a mean-field microkinetic model on RPBE//rev-vdW-DF2 (worse than guessing on published processes) predicts that thermal ALD of W on W(110) from WF6, then N2H4 (doses: 10 Pa for 2 s then 100 Pa for 10 s, with 5 s purges) (remark: this model missed its lab check; saturation is unsure, as dense layers rebuild the surface; etching; that may be false, as this functional puts deposition too far uphill; etching may be this functional's error) has a net areal density of W atoms added per cycle at 400 °C of -0.92 atoms/nm².